| formula | symmetry | system | method | remark | result |
|---|---|---|---|---|---|
| ruthenium metal (Ru) | P63/mmc, no. 194 | ordered Co-for-Ru substitution (1 per 16 Ru sites), cell formula Ru15Co, SG P-6m2, charge 0, tensile axis [0001], other σij = 0 | r2SCAN | - | ε_trans (⊥ load, ⊥ [2-1-10]) at ε_axial = +1% -0.2 %; ε_trans (⊥ load, ⊥ [2-1-10]) at ε_axial = +2.5% -0.5 %; ε_trans (⊥ load, ⊥ [2-1-10]) at ε_axial = +5% -0.9 %; ε_trans (⊥ load, ⊥ [2-1-10]) at ε_axial = +7.5% -1.3 %; ε_trans (⊥ load, ⊥ [2-1-10]) at ε_axial = +8.8% -1.5 %; ε_trans (⊥ load, ⊥ [2-1-10]) at ε_axial = +9.3% -1.6 % |
| IrAl3 | P63/mmc, no. 194 | Na3As structure, under uniaxial tensile stress along [0001] | r2SCAN | - | ε_trans (⊥ load, ⊥ [2-1-10]) at ε_axial = +15% -1.3 %; ε_trans (⊥ load, ⊥ [2-1-10]) at ε_axial = +17.5% -1.4 % |
| gallium(III) oxide (Ga2O3) | C2/m, no. 12 | isostructural with β-Ga2O3, b < c < a setting, β = 104°, [001] compressive loading, remaining stresses relaxed to zero | r2SCAN | past the first instability in r2SCAN | transverse strain ε_[010] under an applied compressive strain of 12% -0.4 %; transverse strain ε_[010] under an applied compressive strain of 14% -0.5 %; transverse strain ε_[010] under an applied compressive strain of 16% -0.6 %; transverse strain ε_[010] under an applied compressive strain of 18% -0.6 %; transverse strain ε_[010] under an applied compressive strain of 20% -0.7 %; transverse strain ε_[010] under an applied compressive strain of 22% -0.8 % |
| platinum dialuminide (PtAl2) | Fm-3m, no. 225 | fluorite lattice, [100] tensile loading under constant 4 GPa hydrostatic confinement, all other strains free to relax, stress and strain as increments from the hydrostatic preload | r2SCAN | - | ε_trans (⊥ load, ⊥ [010]) at ε_axial = +1% -0.4 %; ε_trans (⊥ load, ⊥ [010]) at ε_axial = +2.5% -1.0 %; ε_trans (⊥ load, ⊥ [010]) at ε_axial = +5% -1.9 %; ε_trans (⊥ load, ⊥ [010]) at ε_axial = +7.5% -2.9 % |
| pentatungsten trisilicide (W5Si3) | I4/mcm, no. 140 | W5Si3 structure, under uniaxial tensile stress along [100] | r2SCAN | - | lateral strain in the [010] direction at 1% elongation -0.3 %; lateral strain in the [010] direction at 2.5% elongation -0.8 %; lateral strain in the [010] direction at 5% elongation -1.5 %; lateral strain in the [010] direction at 7.5% elongation -2.2 %; lateral strain in the [010] direction at 10% elongation -3.0 %; lateral strain in the [010] direction at 12.5% elongation -3.7 % |
| silicon dioxide (SiO2) | P41212, no. 92 | low cristobalite, [100] uniaxial tensile loading, transverse and shear stresses relaxed | r2SCAN | - | lateral strain in the [010] direction at 1% elongation 0.0 %; lateral strain in the [010] direction at 2.5% elongation -0.1 %; lateral strain in the [010] direction at 5% elongation -0.1 %; lateral strain in the [010] direction at 6.2% elongation -0.1 %; lateral strain in the [010] direction at 6.9% elongation -0.1 %; lateral strain in the [010] direction at 7.5% elongation -0.1 % |
| Mo | Im-3m | ordered alloy with Te on 1 of 16 Mo sites, neutral Mo15Te cell of symmetry Pm-3m, in tension along [100], other stresses relaxed | r2SCAN | - | lateral strain in the [010] direction at 13.4% elongation -4.0 %; lateral strain in the [010] direction at 15% elongation -4.6 %; lateral strain in the [010] direction at 17.5% elongation -5.7 % |
| NbSi2 | P6222 | C40 structure, in tension along [10-10], other stresses relaxed | r2SCAN | - | lateral strain in the [-12-10] direction at 15% elongation -2.1 %; lateral strain in the [-12-10] direction at 17.5% elongation -2.2 %; lateral strain in the [-12-10] direction at 20% elongation -1.4 % |
| rhodium aluminide (RhAl) | Pm-3m, no. 221 | tensile axis ∥ [100], all other σij = 0 | r2SCAN | past the first instability in r2SCAN | lateral strain in the [010] direction at 42.5% elongation -9.8 %; lateral strain in the [010] direction at 45% elongation -10.1 %; lateral strain in the [010] direction at 47.5% elongation -10.3 %; lateral strain in the [010] direction at 50% elongation -10.6 %; lateral strain in the [010] direction at 52.5% elongation -10.8 %; lateral strain in the [010] direction at 55% elongation -11.0 % |
| NaCl | Fm-3m | in tension along [111], other stresses relaxed | r2SCAN | - | ε_trans (⊥ load, ⊥ [1-10]) at ε_axial = +15% -2.9 %; ε_trans (⊥ load, ⊥ [1-10]) at ε_axial = +17.5% -3.1 %; ε_trans (⊥ load, ⊥ [1-10]) at ε_axial = +20% -3.3 % |
| cadmium selenide (CdSe) | F-43m, no. 216 | tensile axis ∥ [110], all other σij = 0 | r2SCAN | - | lateral strain in the [001] direction at 1% elongation -0.8 %; lateral strain in the [001] direction at 2.5% elongation -1.9 %; lateral strain in the [001] direction at 5% elongation -4.1 %; lateral strain in the [001] direction at 7.5% elongation -6.3 %; lateral strain in the [001] direction at 10% elongation -8.8 %; lateral strain in the [001] direction at 12.5% elongation -11.4 % |
| copper (Cu) | Fm-3m, no. 225 | ordered Hf-for-Cu substitution (1 per 16 Cu sites), Cu15Hf (neutral, Im-3m), loaded in tension along [110] with the transverse and shear stresses relaxed | r2SCAN | - | ε_trans (⊥ load, ⊥ [001]) at ε_axial = +6% 1.7 %; ε_trans (⊥ load, ⊥ [001]) at ε_axial = +6.8% 2.0 %; ε_trans (⊥ load, ⊥ [001]) at ε_axial = +7.5% 2.5 % |
| zirconium monocarbide (ZrC) | Fm-3m, no. 225 | tensile axis ∥ [110], all other σij = 0 | r2SCAN | - | lateral strain in the [001] direction at 1% elongation -0.2 %; lateral strain in the [001] direction at 2.5% elongation -0.5 %; lateral strain in the [001] direction at 5% elongation -0.9 %; lateral strain in the [001] direction at 7.5% elongation -1.4 %; lateral strain in the [001] direction at 10% elongation -1.9 %; lateral strain in the [001] direction at 12.5% elongation -2.4 % |
| beryllium (Be) | P63/mmc, no. 194 | tensile axis ∥ [10-10], all other σij = 0 | r2SCAN | - | lateral strain in the [-12-10] direction at 1% elongation -0.1 %; lateral strain in the [-12-10] direction at 2.5% elongation -0.2 %; lateral strain in the [-12-10] direction at 5% elongation -0.2 %; lateral strain in the [-12-10] direction at 7.5% elongation -0.2 %; lateral strain in the [-12-10] direction at 10% elongation 0.0 %; lateral strain in the [-12-10] direction at 12.5% elongation 0.0 % |
| PtCoO2 | R-3m | delafossite structure, in tension along [10-10], other stresses relaxed | r2SCAN | - | lateral strain in the [-12-10] direction at 1% elongation -0.4 %; lateral strain in the [-12-10] direction at 2.5% elongation -0.9 %; lateral strain in the [-12-10] direction at 5% elongation -1.6 %; lateral strain in the [-12-10] direction at 7.5% elongation -2.1 %; lateral strain in the [-12-10] direction at 10% elongation -2.4 %; lateral strain in the [-12-10] direction at 12.5% elongation -2.8 % |
| tungsten (W) | Im-3m, no. 229 | ordered Nb-for-W substitution (1 per 16 W sites), W15Nb (Pm-3m), neutral cell, [100] uniaxial tension with lateral and shear stresses relaxed | r2SCAN | - | lateral strain in the [010] direction at 15% elongation -4.3 %; lateral strain in the [010] direction at 17.5% elongation -5.1 %; lateral strain in the [010] direction at 18.8% elongation -5.6 %; lateral strain in the [010] direction at 20% elongation -6.0 % |
| zinc(II) oxide (ZnO) | P63mc, no. 186 | wurtzite, uniaxial tension along [10-11], all other stress components relaxed | r2SCAN | - | lateral strain in the [-12-10] direction at 1% elongation -0.3 %; lateral strain in the [-12-10] direction at 2.5% elongation -0.8 %; lateral strain in the [-12-10] direction at 5% elongation -1.6 %; lateral strain in the [-12-10] direction at 7.5% elongation -2.3 %; lateral strain in the [-12-10] direction at 10% elongation -2.8 %; lateral strain in the [-12-10] direction at 12.5% elongation -3.2 % |
| dititanium nitride (Ti2N) | P42/mnm, no. 136 | anti-rutile-type structure, in tension along [100], other stresses relaxed | r2SCAN | - | ε_trans (⊥ load, ⊥ [010]) at ε_axial = +30% -4.8 %; ε_trans (⊥ load, ⊥ [010]) at ε_axial = +32.5% -5.0 %; ε_trans (⊥ load, ⊥ [010]) at ε_axial = +35% -5.1 %; ε_trans (⊥ load, ⊥ [010]) at ε_axial = +37.5% -5.2 % |
| MoSi2 | P6222 | C40 structure, in tension along [2-1-10], other stresses relaxed | r2SCAN | treated as a metal, though r2SCAN gives it a small gap | ε_trans (⊥ load, ⊥ [0001]) at ε_axial = +1% -0.1 %; ε_trans (⊥ load, ⊥ [0001]) at ε_axial = +2.5% -0.2 %; ε_trans (⊥ load, ⊥ [0001]) at ε_axial = +5% -0.3 %; ε_trans (⊥ load, ⊥ [0001]) at ε_axial = +7.5% -0.4 %; ε_trans (⊥ load, ⊥ [0001]) at ε_axial = +10% -0.4 %; ε_trans (⊥ load, ⊥ [0001]) at ε_axial = +12.5% -0.4 % |
| ruthenium monosilicide (RuSi) | Pm-3m, no. 221 | under uniaxial compression along [111], all other stress components relaxed | r2SCAN | past the first instability in r2SCAN | transverse strain ε_[1-10] under an applied compressive strain of 24% 9.2 %; transverse strain ε_[1-10] under an applied compressive strain of 26% 10.4 %; transverse strain ε_[1-10] under an applied compressive strain of 28% 11.7 %; transverse strain ε_[1-10] under an applied compressive strain of 30% 13.2 % |
| ZrN | Fm-3m | in tension along [211], other stresses relaxed | r2SCAN | - | lateral strain in the [01-1] direction at 1% elongation -0.2 %; lateral strain in the [01-1] direction at 2.5% elongation -0.5 %; lateral strain in the [01-1] direction at 5% elongation -1.0 %; lateral strain in the [01-1] direction at 7.5% elongation -1.5 %; lateral strain in the [01-1] direction at 10% elongation -1.9 %; lateral strain in the [01-1] direction at 12.5% elongation -2.3 % |
| V2AlC | P63/mmc | MAX-phase structure, in tension along [10-10], other stresses relaxed | r2SCAN | - | ε_trans (⊥ load, ⊥ [-12-10]) at ε_axial = +1% -0.3 %; ε_trans (⊥ load, ⊥ [-12-10]) at ε_axial = +2.5% -0.7 %; ε_trans (⊥ load, ⊥ [-12-10]) at ε_axial = +5% -1.3 %; ε_trans (⊥ load, ⊥ [-12-10]) at ε_axial = +7.5% -2.0 %; ε_trans (⊥ load, ⊥ [-12-10]) at ε_axial = +10% -2.8 %; ε_trans (⊥ load, ⊥ [-12-10]) at ε_axial = +12.5% -3.7 % |
| gallium(III) nitride (GaN) | P63mc, no. 186 | ordered Mg-for-Ga substitution (1 per 8 Ga sites), wurtzite, charge-neutral Ga7MgN8 supercell, space group P3m1, uniaxial tension along [0001], other stress components relaxed | r2SCAN | run without spin, though a magnetic state lies lower at the highest stress | lateral strain in the [2-1-10] direction at 1% elongation -0.2 %; lateral strain in the [2-1-10] direction at 2.5% elongation -0.6 %; lateral strain in the [2-1-10] direction at 5% elongation -1.0 %; lateral strain in the [2-1-10] direction at 7.5% elongation -1.3 %; lateral strain in the [2-1-10] direction at 10% elongation -1.6 %; lateral strain in the [2-1-10] direction at 12.5% elongation -1.7 % |
| trinickel silicide (Ni3Si) | Pm-3m, no. 221 | L1_2 phase, under uniaxial tensile stress along [110] | r2SCAN | past the first instability in r2SCAN | lateral strain in the [001] direction at 12.5% elongation -7.4 % |
| Ru2Al3 | I4/mmm, no. 139 | Os2Al3 structure, under uniaxial tensile stress along [110] | r2SCAN | past the first instability in r2SCAN | ε_trans (⊥ load, ⊥ [001]) at ε_axial = +25% -3.4 %; ε_trans (⊥ load, ⊥ [001]) at ε_axial = +27.5% -3.6 %; ε_trans (⊥ load, ⊥ [001]) at ε_axial = +30% -3.8 % |
| silicon carbide (SiC) | F-43m, no. 216 | tensile axis ∥ [210], all other σij = 0 | r2SCAN | - | ε_trans (⊥ load, ⊥ [001]) at ε_axial = +30% 1.5 %; ε_trans (⊥ load, ⊥ [001]) at ε_axial = +32.5% 1.6 %; ε_trans (⊥ load, ⊥ [001]) at ε_axial = +35% 1.7 % |
| zirconium disilicide (ZrSi2) | Cmcm, no. 63 | C49 structure, axes c < a < b, in tension along [010], other stresses relaxed | r2SCAN | - | ε_trans (⊥ load, ⊥ [100]) at ε_axial = +1% -0.1 %; ε_trans (⊥ load, ⊥ [100]) at ε_axial = +2.5% -0.4 %; ε_trans (⊥ load, ⊥ [100]) at ε_axial = +5% -0.7 %; ε_trans (⊥ load, ⊥ [100]) at ε_axial = +7.5% -1.1 %; ε_trans (⊥ load, ⊥ [100]) at ε_axial = +10% -1.5 %; ε_trans (⊥ load, ⊥ [100]) at ε_axial = +12.5% -2.0 % |
| indium(III) phosphide (InP) | F-43m, no. 216 | ordered As-for-P substitution (1 per 8 P sites), cell formula In8P7As, SG F-43m, charge 0, tensile axis [111], other σij = 0 | r2SCAN | - | lateral strain in the [1-10] direction at 1% elongation -0.2 %; lateral strain in the [1-10] direction at 2.5% elongation -0.5 %; lateral strain in the [1-10] direction at 5% elongation -1.0 %; lateral strain in the [1-10] direction at 7.5% elongation -1.4 %; lateral strain in the [1-10] direction at 10% elongation -1.7 %; lateral strain in the [1-10] direction at 12.5% elongation -1.9 % |
| BAs | F-43m | under a constant hydrostatic pressure of 8 GPa, in tension along [100], other stresses relaxed, stress and strain counted from the hydrostatic state | r2SCAN | - | lateral strain in the [010] direction at 15% elongation -2.0 %; lateral strain in the [010] direction at 17.5% elongation -2.1 %; lateral strain in the [010] direction at 20% elongation -2.2 %; lateral strain in the [010] direction at 22.5% elongation -2.3 %; lateral strain in the [010] direction at 25% elongation -2.3 %; lateral strain in the [010] direction at 27.5% elongation -2.4 % |
| Ag3Sn | Pmmn | D0a structure, axes b < c < a, in tension along [001], other stresses relaxed | r2SCAN | - | lateral strain in the [100] direction at 1% elongation -0.4 %; lateral strain in the [100] direction at 2.5% elongation -0.8 %; lateral strain in the [100] direction at 5% elongation -1.4 %; lateral strain in the [100] direction at 7.5% elongation -1.9 %; lateral strain in the [100] direction at 10% elongation -2.4 %; lateral strain in the [100] direction at 12.5% elongation -2.8 % |
| Mo2C | Pbcn | ζ-Fe2N-type structure, axes a < c < b, in tension along [010], other stresses relaxed | r2SCAN | - | ε_trans (⊥ load, ⊥ [100]) at ε_axial = +1% -0.2 %; ε_trans (⊥ load, ⊥ [100]) at ε_axial = +2.5% -0.4 %; ε_trans (⊥ load, ⊥ [100]) at ε_axial = +5% -0.8 %; ε_trans (⊥ load, ⊥ [100]) at ε_axial = +7.5% -1.2 %; ε_trans (⊥ load, ⊥ [100]) at ε_axial = +10% -1.7 % |
| Ge3N4 | P63/m | β-Si3N4-type structure, in tension along [10-10], other stresses relaxed | r2SCAN | past the peak, where the crystal may have given way | ε_trans (⊥ load, ⊥ [0001]) at ε_axial = +23.1% -11.1 % |